Ta2TiNb3 [R-3m] | HSE06 | elastic modulus C33 259.5 GPa | elastic modulus C44 56.91 GPa | isotropic Poisson ratio (VRH) 0.348 | longitudinal wave velocity of the polycrystalline aggregate 5.013 km/s | S-wave velocity of the polycrystalline material 2.418 km/s | θD from the mean sound velocity 308.8 K
CuNa₂S₄Ta [I4̄2m, No. 121] | r2SCAN | hole effective mass mh* harmonically averaged over directions 1.775 mₑ
Br₆Ca₂KNa [R3, No. 146] | MACE-MPA-0+D3(BJ) (machine-learned potential) | B0 22 GPa
GaMgNiSr [R3m, No. 160] | HSE06 | volume 23.6 Å3/atom
AuPd₃ [I4/mmm, No. 139], keeping the AuCu₃ lattice | PBEsol+DMFT | largest paramagnetic-state d-shell local moment at long times 0.086 Bohr magnetons | largest unscreened (instantaneous) d-shell local moment 0.684 Bohr magnetons | m*/m_band 1.134
Ba₂CuZn [R3m, No. 160] | rVV10+SOC | theoretical band gap Eg 0.00 eV
Cd5MgS4Se2 [Pmm2] | HSE06 | theoretical band gap Eg 2.14 eV
N₄Ta₃Ti₃ [P4mm, No. 99] | PBEsol | min. optical phonon freq. at Γ (imag. as negative) 68.48 cm^-1 | phonon-limited basal-plane resistivity at 300 K 27.49 μΩ·cm | phonon-limited electrical resistivity ρc at 300 K 232.0 μΩ·cm | e-ph coupling constant 0.523 | electron mean free path at 300 K 3.301 nm
Cl₂MnO₂Sr₂ [I4/mmm, No. 139], uniaxial strain ε = -0.8% along [001] | PBEsol+DMFT | largest paramagnetic-state d-shell local moment at long times 4.790 Bohr magnetons | largest unscreened (instantaneous) d-shell local moment 4.812 Bohr magnetons
CdO₃Sr₂ [Immm, No. 71] | r2SCAN | min. optical phonon freq. at Γ (imag. as negative) 73.57 cm^-1
AgNi₄Zr [F4̄3m, No. 216] | r2SCAN+SOC | volume 13.0 Å3/atom
Al₄LaY [F4̄3m, No. 216] | PBEsol | formation enthalpy -0.51 eV per atom
GaAlPSb [R3m] | LAK | formation enthalpy -0.39 eV per atom
CsRbCaBr4 [I4mm] | rSCAN | formation enthalpy -2.23 eV per atom
Sn3Pb3Si2 [P3m1], +0.5% biaxial strain in the (0001) plane | PET-OMat-S (machine-learned potential) | min. optical phonon freq. at Γ (imag. as negative) 18.03 cm^-1
La2SH4 [R-3m] | TM | average electron effective mass 0.70 mₑ
WRu3Al2 [P4/mmm] | PET-OMat-S (machine-learned potential) | volume 14.1 Å3/atom
Mn₆SSe₂Te₃ [Pm, No. 6] | BEEF-vdW (remark: not the ground state) | magnetic moment per atom 2.48 μB/atom
Ir₅Mo [Cmmm, No. 65] | GAM | min. optical phonon freq. at Γ (imag. as negative) 130.3 cm^-1
AlAs₄B₃ [R3m, No. 160] | TM (remark: doubtful: the gap is so narrow that the bands may be crossed or inverted) | theoretical band gap Eg 0.12 eV
InIrZnZr [F4̄3m, No. 216], uniaxial strain ε = +2% along [110] | PET-OMat-S (machine-learned potential) | min. optical phonon freq. at Γ (imag. as negative) 92.95 cm^-1
InSn [P2₁/m, No. 11] | BEEF-vdW | average DOS within approximately ±0.2 eV of the Fermi level 0.510 states/eV per atom | average vF 10.21 10⁵ m/s
Nb₄Si₄Ta₃Ti [C2/m, No. 12] | PET-OMat-S (machine-learned potential) | volume 16.6 Å3/atom
BaCa₂O₄Sr [Cmmm, No. 65] | HSE06 | largest normal-mode wavenumber at the simulation cell's Brillouin-zone center 497.4 cm^-1
AlMg [P4/mmm, No. 123] | AM05 (remark: without LO-TO splitting) | highest Γ-point phonon frequency 288 cm^-1
Br₆Cu₂Mo [R3̄, No. 148], -1.2% equibiaxial strain in (0001) | rVV10 | magnetic moment per atom 0.22 μB/atom
Mg₃S₇Zn₄ [R3m, No. 160] | PBEsol | B0 68 GPa
Pb₅S₂Se₄Sn [C2/m, No. 12] | LDA (remark: doubtful: it includes the strain energy of another functional's geometry) | excess enthalpy over a mechanical mixture of Immm Pb₃SSe₂ and Immm Sn₃SSe₂ 2.363 meV per atom
As₃In₇Sb₄ [R3m, No. 160] | r2SCAN | formation enthalpy -0.28 eV per atom
AuInSn [I4/mmm, No. 139] | LAK | theoretical band gap Eg 0.00 eV
CdTe₅Zn₄ [P3m1, No. 156] | r2SCAN | volume 29.9 Å3/atom
Pd2Au7 [P-31m] | HSE06 | formation enthalpy -0.08 eV per atom